HfSe2, sheet by PBEsol => E_vac − E_CBM 5.04 eV
TaNbW2Se8 (space group P-6m2) by PBE+D3(BJ) => average DOS within approximately ±0.4 eV of the Fermi level 0.378 states/eV per atom
face-centered cubic Sn, point defect Hᵢ×, 27-atom cell by LDA => average DOS within approximately ±0.4 eV of the Fermi level 0.549 states/eV per atom
orthorhombic PtSi (0 0 1), 6.0 Å film by optB88-vdW (remark: doubtful: it includes the strain energy of another functional's geometry) => surface energy σ 1.53 J/m2
α-quartz BeF₂ (0001) (space group P3₁21), 7.0 Å film by PBE (remark: doubtful: it includes the strain energy of another functional's geometry) => surface energy σ 1.14 J/m2
SnTiPb₂O₆ (0 1 0) (space group Amm2), 8.0 Å film by LDA (remark: doubtful: it includes the strain energy of another functional's geometry) => surface energy σ 0.81 J/m2
CaSrSi (0 0 1) (space group Pnma), 13.5 Å film by PBEsol => VBM depth below vacuum 2.53 eV
rhombohedral V₂O₃ (0001), 4.8 Å film by WC => magnetic moment 0.80 μB per atom
Sn₃GeSe₈ (space group P2/m) by PBE+D3(BJ) => E_form -0.31 eV per atom
HfZrC2 (space group R-3m), (10-10) surface, 3.8 Å film by PBE (remark: doubtful: it includes the strain energy of another functional's geometry) => surface energy σ 2.76 J/m2
Sn₂GeSi (space group P3m1), point defect Geᵢ×, 32-atom cell, from the pure elements by PW91 (remark: doubtful: it includes the strain energy of another functional's geometry) => energy of formation 1.97 eV
Si₂N₂O (space group Cmc2₁), point defect Sb(Si), 1 in 12 by PBE (remark: doubtful: it includes the strain energy of another functional's geometry) => substitutional energy 6.65 eV